Calculated properties

When Co7Mo in P-6m2, hexagonal is calculated with vdW-DF-C09, the density of states within about 0.2 eV of the Fermi level is 1.046 states/eV per atom, the spin polarisation near the Fermi level is -11.35 % and the largest spin moment on one atom is 1.443 μB.

We ran hybrid DFT (HSE06) on SnGeBi4Se8 in R3m, rhombohedral and found that its onset of strong absorption (10 per μm) is 1.151 eV, its reflectance at 589 nm is 45.06 %, its refractive index at 589 nm is 4.439, its extinction coefficient at 589 nm is 1.654, its refractive index at 193 nm is 0.923 and its extinction coefficient at 193 nm is 2.127.

We ran hybrid DFT (HSE06) on Li2CsI3 in P-4m2, tetragonal and found that its volume is 38.3 Å³/atom.

We ran HSE06+D3 on CSe2 in P42/mnm and found that its volume is 35.7 Å³/atom.